First-principles data

* a-Sr0.8Hf0.2O0.73N0.31/SiGe interface: DFT (r2SCAN) (remark: a learned potential made the glass; this method failed its lab check) volumetric mass density of the gate dielectric 5.160 g/cm3, ion-clamped dielectric constant of the insulator 3.971
* Mn1 O6 Ru1 Sn1 in P42nm: r2SCAN + spin-orbit coupling magnetic anisotropy energy (MAE) 1.1 meV per magnetic atom
* Na2Ti6O13 in C2/m, on the r2SCAN structure: G₀W₀@r2SCAN theoretical smallest direct gap 4.72 eV; vs observed: band gap = 3.5 eV (powder)
* Au1 Ca4 Pd1 in C2/c, recoil-free γ-ray resonance absorption by gold-197: DFT (r2SCAN) Au quadrupole splitting 0.90 mm/s, principal component of the electric field gradient at the gold site 8.41 ×10²¹ V/m², η_Q(Au) 0.18
* Au2 La2 Y3 in C2/m: DFT (r2SCAN) principal component of the electric field gradient at the lanthanum site -9.96 ×10²¹ V/m², η_Q(La) 0.37, absolute value of the nuclear quadrupole coupling constant of lanthanum 49.6 MHz, highest La NQR frequency 10.5 MHz, principal component of the electric field gradient at the gold site 24.4 ×10²¹ V/m², η_Q(Au) 0.53
* CsTh2(PO4)3 in C2/c, holes: r2SCAN + spin-orbit coupling S at carrier concentration 1e+21 cm⁻³ and T = 300 K 103 μV K⁻¹
* RhPt2Ga8 in C2/m: DFT (r2SCAN) principal component of the electric field gradient at the platinum site 11.3 ×10²¹ V/m², η_Q(Pt) 0.88
* Au1 Sn1 Sr2 in P21/m, recoil-free γ-ray resonance absorption by gold-197: DFT (r2SCAN) Au quadrupole splitting 4.23 mm/s, principal component of the electric field gradient at the gold site 36.5 ×10²¹ V/m², η_Q(Au) 0.76
* Br2 Cl6 Na1 in C2/c: hybrid DFT (HSE06) magnitude of the largest Br magnetic moment within atomic spheres 0.17 μB, magnitude of the largest Cl magnetic moment within atomic spheres 0.13 μB
* Ba2 Hg1 Pu1 S5 in Cc: r2SCAN+rVV10 volume per atom 26.5 Å3/atom
* Co1 Ge1 Hf4 in P4/mcc: r2SCAN + spin-orbit coupling orbital contribution to the Co magnetic moment with spins oriented along the c axis 0.000 μB, Co orbital magnetic moment (spin quantization axis along [110]) 0.014 μB
* CuGaTe2 (copper gallium telluride) in P3m1: HSE06 + spin-orbit coupling conductivity-to-relaxation-time ratio (undoped, a direction, 300 K) 5.6 ×10¹⁸ per Ω m s, conductivity-to-relaxation-time ratio (undoped, a direction, 600 K) 9.4 ×10¹⁸ per Ω m s, conductivity-to-relaxation-time ratio (undoped, a direction, 900 K) 15 ×10¹⁸ per Ω m s, intrinsic electrical conductivity in the c direction divided by the relaxation time at 300 K 5.3 ×10¹⁸ per Ω m s, intrinsic electrical conductivity in the c direction divided by the relaxation time at 600 K 7.9 ×10¹⁸ per Ω m s, intrinsic electrical conductivity in the c direction divided by the relaxation time at 900 K 10 ×10¹⁸ per Ω m s
* InVO4 in Cmcm, V on In's site, in the growth that favours it most: r2SCAN with HSE06 band edges defect formation energy of the 0 charge state for E_F at the valence band edge 0.36 eV
* Ir2 Mg9 Sr1 in I41/amd: DFT (r2SCAN) absolute value of the nuclear quadrupole coupling constant of iridium 130 MHz, highest Ir NQR frequency 70.2 MHz
* LiGaO2(100) covered by Ag(111): r2SCAN+rVV10 with HSE06 band edges n-SBH 2.16 eV
* La4 N5 Y1 in I4: HSE06 + spin-orbit coupling intrinsic σ/τ at 600 K 0.00074 ×10¹⁸ per Ω m s, intrinsic σ/τ at 900 K 0.030 ×10¹⁸ per Ω m s
* SrGeTeO6(11-22)/GeSb2Te4(0001) heterojunction: r2SCAN+rVV10 with HSE06 band edges (remark: this method missed its lab check) electron barrier from GeSb2Te4 into SrGeTeO6 2.00 eV
* a-Al0.7Sm0.3O1.5/GaN interface: DFT (r2SCAN) (remark: a learned potential made the glass) volumetric mass density of the gate dielectric 4.582 g/cm3, ion-clamped dielectric constant of the insulator 3.102
* B4 Rh4 Tb1 in P42/nmc: DFT (r2SCAN) ε_1 at 633 nm -0.15
* As3 Au1 Hf1 La1 in P21/m: DFT (r2SCAN) η_Q(Hf) 0.74
* Cu2GeSe0.733S2.267 in Imm2, random solid solution: hybrid DFT (HSE06) energy of the lowest conduction band near the k-point (0, 1, 0.27) above the valence-band top 0.52 eV
* Ag1 Bi2 O8 Ru1 in Cmmm: DFT (r2SCAN) one-dimensional r.m.s. amplitude of vibration of silver atoms at 0 K 0.036 Å, one-dimensional r.m.s. amplitude of vibration of bismuth atoms at 0 K 0.029 Å, one-dimensional r.m.s. amplitude of vibration of ruthenium atoms at 0 K 0.031 Å, one-dimensional r.m.s. amplitude of vibration of oxygen atoms at 0 K 0.061 Å
* CaMgO2 (calcium magnesium oxide) in Pmmn: DFT (r2SCAN) polaron-renormalised hole mass 6.2 m_0
* La3Ir0.5Sb0.5O7 in Cmcm, random alloy: hybrid DFT (HSE06) theoretical bandgap 1.81 eV
* AlP(110) on top of IrSb3(110): r2SCAN+rVV10 interfacial dipole 0.11 eV
* Pt5 Rh1 in C2/m: r2SCAN + spin-orbit coupling m_orb(Rh) for M ∥ [0.13 0 1] 0.038 μB, m_orb(Rh) for M ∥ b -0.002 μB
* Yb3Ga5O12 in Ia-3d, at 300 K: DFT (r2SCAN) median mean free path (MFP) of heat-conducting phonons 190 nm, median v_g of heat-carrying phonons 3.2 km s⁻¹, median heat-carrier lifetime 37 ps
* ordered BeTe0.6Se0.4 in I-4m2: DFT (r2SCAN) electron polaron mass 0.48 m_0
* Ba12Ag6Zn in Im-3: DFT (r2SCAN) principal component of the electric field gradient at the barium site 2.83 ×10²¹ V/m², η_Q(Ba) 0.93, absolute value of the nuclear quadrupole coupling constant of barium 16.2 MHz, highest Ba NQR frequency 9.18 MHz, principal component of the electric field gradient at the silver site 8.42 ×10²¹ V/m², η_Q(Ag) 0.42
* F7 Mn1 Rb1 Zr1 in Cmcm: r2SCAN + spin-orbit coupling magnetic anisotropy constant K 0.0091 MJ/m³, magnetic anisotropy energy (MAE) 0.0086 meV per magnetic atom
* Al2 As4 Ca3 in C2/c, H in an interstitial position (H_i), in the growth that favours it most: r2SCAN with HSE06 band edges defect formation energy of the -1 charge state for E_F at the valence band edge 1.78 eV
* Li4 O6 Os1 Rh1 in C2, recoil-free γ-ray resonance absorption by osmium-189: DFT (r2SCAN) Os Mössbauer quadrupole coupling constant e²qQ -1.81 mm/s, principal component of the electric field gradient at the osmium site -2.54 ×10²¹ V/m², η_Q(Os) 0.14